DFT results

| compound | symmetry | theory | result |
|---|---|---|---|
| monoclinic Ag3 Sc1 Te5 Zr1 | P21/m | DFT-r2SCAN | net magnetic moment μ 0.00 μB per atom |
| MnRhO2(SeO3) | Pc | r2SCAN+U+rVV10 | volume per atom 11.2 Å3/atom |
| Ni2Pd3Cu | C2/m | DFT-r2SCAN | largest atom-resolved magnetic moment 1.06 Bohr magnetons; spontaneous magnetization 0.40 T; magnitude of the spin polarization at the Fermi level 61 % |
| trigonal As5 S1 Y6 | P3112 | r2SCAN+rVV10 | volume per atom 23.9 Å3/atom |